Calculated properties

compound; symmetry; method; remark; result
Ag2TiBr6; P-31m, trigonal; r2SCAN+rVV10; -; "ρ_calc 4.95 g/cm³; decomposition energy ΔE_d (compound minus competing phases) 33 meV atom⁻¹; E_coh 3.12 eV/atom"
ThFe2Co3; Cmmm, orthorhombic; r²SCAN; -; "maximum local moment m_max 2.75 Bohr magnetons; net magnetization 1.18 T; absolute value of the spin polarization at E_F 62 %; E(lowest non-FM order) − E(FM) 62 meV per magnetic atom"
BaMnSi2O6; P21, monoclinic; r2SCAN+U; -; ρ_calc 3.63 g/cm³
Rh3Zn; Pm-3n, cubic; r²SCAN; -; "ρ_calc 10.96 g/cm³; decomposition energy ΔE_d (compound minus competing phases) 277 meV atom⁻¹; E_coh 4.39 eV/atom; density of states at the Fermi level 0.93 per eV per atom"
KCu2O4; C2/m, monoclinic; r2SCAN+rVV10; -; net spin moment 0.1 μ_B/atom
Mg2NiMnO4; P4/mmm, tetragonal; GGA-PBE; -; "maximum local moment m_max 3.86 Bohr magnetons; net magnetization 0.00 T; absolute value of the spin polarization at E_F 0.0 %; E(lowest non-FM order) − E(FM) -65 meV per magnetic atom"
SrLuScO4; Cmc21, orthorhombic; an optimally tuned hybrid with spin-orbit coupling; -; computed E_g 5.3 eV
CuCrF6; R-3, rhombohedral; r2SCANh; -; "computed minimum direct band gap 1.54 eV; ρ_calc 4.34 g/cm³"
CsNp2O7; P21; r²SCAN; the magnetic order is undecided; "maximum local moment m_max 0.92 Bohr magnetons; net magnetization 0.00 T; E(lowest non-FM order) − E(FM) 0.0 meV per magnetic atom"
SrBiFe2O6; R-3, rhombohedral; r²SCAN; -; "ρ_calc 7.20 g/cm³; decomposition energy ΔE_d (compound minus competing phases) 30 meV atom⁻¹; E_coh 4.90 eV/atom"
sodium permanganate; P3121, trigonal; GGA-PBE; -; "shear modulus 1.1 GPa; E 2 GPa"
chromium sulfide chloride; P-3, trigonal; r2SCAN+rVV10; the magnetic order is undecided; net spin moment 1.0 μ_B/atom
RbKO; P-62m; r2SCAN+rVV10; -; formation energy per atom -1.2 eV/atom
RbAu2PS4; I222, orthorhombic; r2SCAN+rVV10; -; cell volume per atom 25 Å³/atom
Cs2RhN2; P-3m1, trigonal; r²SCAN; -; net spin moment 0.0 μ_B/atom
calcite-type SrCO3; R-3c; r²SCAN; -; computed minimum direct band gap 5.47 eV